Computed values

crystal  symmetry  case  method  remark  result
the reaction Mo(CH3C(O)CC(CH3)O)* → Mo* + CH3C(O)CC(CH3)O* on Mo(110)  -  -  r²SCAN+rVV10//rev-vdW-DF2  the same calculation in rev-vdW-DF2 missed its lab check  E_TS − E_IS, with the adsorbed reactant as initial state 0.54 eV
amorphous SiO₂ with 4.1 OH/nm²  -  band of the bend of OH bonded to Si (mixed with the Si-O stretch of OH bonded to Si; one mode per cell) at the reacting site after the step O-H* + SiHCl3 → O-SiHCl2* + HCl, simulation cell of 1.5 nm²  DFT-PBEsol  such values missed their lab check in r2SCAN+rVV10; one small patch, and a learned potential made the glass; the product may have lower forms  band position (harmonic approximation) 892 1/cm
EI fragmentation Y(SH)₂ + e⁻ → [SH]⁺ + Y(SH) + 2e⁻ (gas phase)  -  -  CCSD(T)//ωB97X-D3(BJ)  not checked against measurements  thermochemical threshold at 0 K 13.83 eV
elementary step SiF₃CH₃* → CH₃* + SiF₃* on Ni-terminated δ-phase Ni₂Si(100) (b < a < c setting)  -  -  RPBE//rev-vdW-DF2  -  energy of the activated complex relative to the reactant in the gas phase 1.15 eV
one Au atom on free-standing monolayer 1H-MoSe2 with a vacancy of one Mo and three of its Se neighbours (cut from the upper face)  -  -  RPBE on r²SCAN+rVV10 geometries  not checked against measurements; leaving the opening costs more  E_b for penetration through the sheet, from the most stable site 0.53 eV
Si(100)-(2×1) surface with every dimer terminated by one H per atom, loaded with 1.7 HCl/nm²  -  removal of one surface atom as SiCl2(g), cell area 1.18 nm²  r²SCAN+rVV10  not checked against measurements; a rebuilt layer, which a real surface needn't reach; an upper bound  removal energy of the most easily removed site found, with surface species providing any ligands 5.25 eV
low-density a-InGaZnO₄ model with ρ = 5.24 g·cm⁻³  -  O atom (bonded to 1 In and 2 Zn at 1.94 to 2.06 Å), defect-free, melt-quenched sample 4  DFT (r2SCAN)  such values missed their lab check; a learned potential made the glass  ¹⁷O quadrupole coupling constant (C_Q) 5.27 MHz; asymmetry parameter η of the electric field gradient tensor 0.62
pseudomorphic silver on the bare (100) face of cubic-phase TaN  -  -  r²SCAN+rVV10  this method missed its lab check on wetting; depends on the slab's thickness, as the crystal is unstable; a soft, vacancy-free slab, unlike the real crystal; the slab's layers can slide, which moves energies by 0.2 eV  incremental formation energy per atom of layer 1 vs. unstrained bulk metal (negative values indicate wetting) 0.52 eV; formation energy per atom of monolayer 2 relative to the unstrained bulk metal -0.01 eV; energy per unit area to cover the bare substrate with one monolayer taken from the bulk metal 0.87 J/m^2; binding energy per atom of the first monolayer relative to free atoms (positive = bound) 2.65 eV
amorphous La₂O₃ film on amorphous HfO₂  -  O atom (bonded to 4 Hf at 2.10 to 2.32 Å; 3.6 Å into the amorphous HfO2 from the interface) in a stack  hybrid DFT (HSE06)  one small model of the interface  net charge on O from ground-state IAO population analysis -0.79 e
gas-phase ion-pair formation e⁻ + MoCpCl2 → MoCpCl⁺ + Cl⁻ + e⁻  -  -  r²SCAN-D4//ωB97X-D3(BJ)  not checked against measurements  thermochemical threshold at 0 K 6.94 eV
rutile stannic oxide  P4₂/mnm  substitutional B impurity at the Sn site, q = -1, off-site relaxation to a geometry resembling B_i + neighboring vacancy  DFT-PBEsol  -  distance r(B–O) to the nearest O (counting atoms neighbouring B or its initial position) 1.41 Å; k_stretch(B–O) for the O closest to B among those adjacent to it or to its initial site 18.0 eV/Å²; length of each of the 2nd through 3rd shortest B–O contacts, counting neighbors of B and of its unrelaxed position 1.42 Å; longitudinal force constant between B and each of the 2nd to 3rd nearest O atoms neighboring it or its starting site 16.3 eV/Å²; distance r(B–O) to the 4th–5th closest O (counting the neighbours of B and those of its starting position) 2.87 Å; k_stretch(B–O) for the 4th–5th closest O to B among those adjacent to it or to its initial site -0.9 eV/Å²
an antiparallel bilayer of ZrS2 on H-MoTe2 midway between AbA BaC and AbA CbA stacking  -  sites lettered from the bottom, anions in capitals, strained to a common lattice  r²SCAN+rVV10  not checked against measurements; rough, as the gap is nearly or fully closed  total energy relative to the AbA BaC configuration 7.99 meV per unit cell; interlayer distance between facing atomic planes 3.373 Å; electrostatic potential of the top vacuum region relative to the bottom one -278.4 mV
an isolated pair of neutral Tl atoms  -  lowest electronic state found, relative to the separate atoms  scalar-relativistic PBE0  not checked against measurements; lacks spin-orbit coupling, which matters here  E_int at R = 2 Å 5.109 eV; E_int at R = 2.2 Å 1.458 eV; E_int at R = 2.4 Å -0.118 eV; E_int at R = 2.6 Å -0.742 eV
otherwise H-covered Si(001)-2×1  -  reaction SiH2Cl2(g) → SiH2Cl* + Cl* (dissociative adsorption) at neighbouring atoms of two dimers in one row (bare Ge and bare Ge), 2.36 nm² cell  transition-state theory on rev-vdW-DF2//r²SCAN+rVV10  r2SCAN+rVV10 missed its lab check on barriers; a barrierless path may exist  log10 of the rate in s⁻¹ per unoccupied site for gas-phase reactant at 1 Torr crossing the barrier at 400 °C 3.1; log10 of the rate in s⁻¹ per unoccupied site for gas-phase reactant at 1 Torr crossing the barrier at 600 °C 2.8; log10 of the rate in s⁻¹ per unoccupied site for gas-phase reactant at 1 Torr crossing the barrier at 800 °C 2.6; log10 of the rate in s⁻¹ per unoccupied site for gas-phase reactant at 1 Torr crossing the barrier at 1000 °C 2.5; base-10 logarithm of the rate constant (s⁻¹) at 400 °C, with the adsorbed state as the initial state 9.9; base-10 logarithm of the rate constant (s⁻¹) at 600 °C, with the adsorbed state as the initial state 10.4
the gas-phase dissociative ionization e⁻ + AlH(NEtMe) → Al(NEtMe)⁺ + H + 2 e⁻  -  -  B2GP-PLYP-D3(BJ)//ωB97X-D3(BJ)  not checked against measurements  thermochemical threshold at 0 K 9.44 eV
a-InGaZnO (In:Ga:Zn = 2:3:1)  -  O atom (bonded to 2 In and 1 Ga; 1.64 Å from the defect) at interstitial H (charge -1; as a hydroxyl; nearest metals Zn at 2.5 Å, Ga at 2.6 Å, In at 2.8 Å, In at 2.9 Å and In at 3.0 Å)  DFT (r2SCAN)  not checked against measurements; a learned potential made the glass; metals trap two of the electrons, and in HSE06 such forms are almost never as stable as charge +1; includes a lasting rearrangement of the glass; without the cell's charged background, about 0.2 eV higher per unit of positive charge; with the core hole its sign may differ  initial-state contribution to the O 1s binding energy shift from the average over O atoms in the defect-free film -0.17 eV; O 1s binding energy shift in the initial-state approximation, relative to the same atom without the defect 0.32 eV
Al(C₂H₅)₃* + TiI₄* ⟶ Al(C₂H₅)₃I* + TiI₃* step at the Al-terminated γ-TiAl (110) slab  -  -  rev-vdW-DF2  this method puts whole depositions too far uphill; an adsorbed state has a lower form, perhaps behind a barrier  reaction energy relative to isolated adsorbed species, without coadsorbate interactions -1.26 eV
a-InGaZnO (In:Ga:Zn = 2:1:1)  -  O atom (of those within 4 Å) whose 1s level changes most at interstitial H (charge -1)  DFT (r2SCAN)  such values missed their lab check; a learned potential made the glass; some sites include a lasting rearrangement of the glass; most sites probably have a lower form  ¹⁷O NMR quadrupolar coupling magnitude abs(C_Q), averaged over 27 sites 3.69 MHz; minimum absolute nuclear quadrupole coupling constant C_Q of oxygen-17 among 27 sites 1.35 MHz; maximum absolute nuclear quadrupole coupling constant C_Q of oxygen-17 among 27 sites 5.56 MHz; site-to-site variation in the absolute ¹⁷O quadrupole coupling constant C_Q (1σ, 27 sites) 1.28 MHz; size of the quadrupole coupling C_Q of ¹⁷O (mean over the 3 sites where it's bonded to 2 In, 1 Ga and 1 Zn) 2.11 MHz; mean abs(C_Q) of ¹⁷O bonded to 2 In and 1 Zn (5 sites) 4.45 MHz
t-Hf₀.₅Zr₀.₅O₂:Ba (P42/nmc) with 3.12% Ba on the cation sublattice and 1.56% charge-compensating V_O on the O sublattice  -  in-plane cell vectors of the polar phase's (001) plane scaled by 0% biaxial strain, own orientation of lowest energy, one special quasi-random Zr₁₆Hf₁₅BaO₆₃ cell  r²SCAN+rVV10  the tetragonal cell is distorted, and is tetragonal only on average  effective coordination number (ECN) of O 3.3; average bond distance of O to its bonded neighbors 2.143 Å
vapor-phase elimination of atomic S from MoOS₂ to give MoOS  -  -  r²SCAN-D4//ωB97X-D3(BJ)  not checked against measurements  bond dissociation energy at 0 K 4.37 eV
a free-standing (100) film of 8 cation layers cut from rock salt (Fm-3m) MgO  -  2×2 cell, with 2 × (O replaced by 2 F) on each face per 35 Å² cell  LDA on r²SCAN+rVV10 geometries  not checked against measurements  γ_surf (mean of both faces, relative to the crystal and free HF and H2O at 0 K) -0.42 J/m^2; energy relative to the bulk rock salt (Fm-3m) phase and free HF and H2O at 0 K -57.5 meV per cation; surface reaction energy for HF on the bare film, per O swapped for 2 F with H₂O eliminated (negative if downhill) -1.766 eV; abs. face-to-face vacuum-level offset 0.01 eV
monoclinic zirconium oxide  P2₁/c  diffusion of interstitial Na, path: the lowest for long-range travel within one plane, charge +1  DFT-PBEsol  a rival form or path lies close; not checked against measurements  lowest eigenvalue of the saddle-point elastic dipole tensor relative to the orientation-averaged ground state (positive for lattice expansion) -3.1 eV; ΔP_2 (ΔP_1 ≤ ΔP_2 ≤ ΔP_3), principal values of the saddle-point elastic dipole minus the orientation-averaged ground-state dipole, positive = expansive 12.5 eV; largest principal value of the saddle-point elastic dipole tensor relative to the orientationally averaged ground-state dipole tensor (positive for lattice expansion) 16.5 eV
aluminum nitride (AlN)  -  substitutional Mg impurity at the Al site, charge 0, spin 1/2, about C3v symmetry, nucleus: Al with 4 N at 1.87 to 1.91 Å, 1.91 Å from the atom with the most spin, mean of 3 alike  DD-PBE0 on HSE06 geometries  the isotropic part lacks core polarization  a_iso(²⁷Al) -25.6 MHz; ²⁷Al dipolar hyperfine coupling b (A_∥ = a_iso + 2b) 1.05 MHz
porous carbon-doped oxide (SiCOH) with a methyl-to-silicon ratio of 2:3 (Si₂₇C₁₈O₄₅H₅₄ supercell)  -  reaction Si-O + H2 → Si-H + H-O of one molecule with one Si-O bond, for one representative 1.61 Å Si–O bond, attacked Si coordinated by 4 O, leaving O by 2 Si, Si–O–Si angle 143°  transition-state theory on r²SCAN+rVV10  not checked against measurements; the glass is a bond-switching model; no tunnelling or back reaction  log₁₀ A (pre-exponential factor A in s⁻¹, with zero-point correction, 900 °C) 8.4